rev-vdW-DF2 gives bismuth manganese trioxide (P4mm) an E_f of -1.53 eV/atom.
PET-OMAD-S (machine-learned potential) predicts that K2LiSb (Cmcm) has a G_Hill of 8.32 GPa, an E_VRH of 21.04 GPa, a Poisson's ratio νH in the Hill approximation of 0.264, a polycrystalline P-wave velocity of 3.225 km s⁻¹, a transverse sound velocity vt of the polycrystalline aggregate of 1.825 km s⁻¹ and a Debye temperature from elastic constants of 185.8 K.
DFT (LDA) gives Cd3Zn5 (Pmm2) (at 12 GPa) a calculated band gap of 0.00 eV.
SevenNet-0 (machine-learned potential) gives lithium oxide bromide (Pm-3m) (at the lattice parameters of Li3OCl) (remark: without LO-TO splitting) a top zone-centre optical mode of 543 cm-1.